Computed values

Compound  Space group  Theory  Volumetric mass density [g cm⁻³]  Average nearest-neighbor distance [Å]  Cell parameter a [Å]  c [Å]  Average Al-site bond length (12 nearest neighbors) [Å]
hexagonal Sc4AlGaN2  P-6m2  DFT (PBEsol)  4.051  2.397  3.182  14.23  3.102